Calculated properties

bare (111)-oriented copper surface, surface Cu atom (bonded to H and 9 Cu; level with the adsorbate-free surface's top heavy atom; one of 3 alike) beside reacted Ge2H6 (split into Ge2H5 (on Cu) and H (on Cu)), 1.14 nm⁻² coverage
functional: r2SCAN on r2SCAN+rVV10 geometries
remark: other products may be lower
Cu Bader charge (ground state): 0.07 e
Bader atomic charge q(Cu) in the core-hole final state, hole charge counted: 0.56 e
initial-state ΔBE(Cu 2p3/2) range across like atoms (max − min): 0.11 eV